Crystal	Space group	Case	Method	Theoretical minimum direct band gap [eV]
ZrSSe	P3m1	+3% biaxial strain in the (0001) plane, other dimensions held	HSE12s	2.037